1. HNMe2 adsorbed on bare monoclinic ZrO2(-111), molecular adsorbate, areal density 0.75 nm⁻²: r2SCAN+rVV10 shortest bond from adsorbate N to surface Zr 2.40 Å, largest change in C-N bond length on adsorption 0.020 Å, largest change in C-H bond length on adsorption -0.013 Å, largest change in N-H bond length on adsorption 0.012 Å